According to PW91, Fe2CoNi5 in P4/mmm has a theoretical band gap Eg of 0.00 eV.

At the HSE06 level, InBPAs in Ima2 shows a theoretical band gap Eg of 0.70 eV.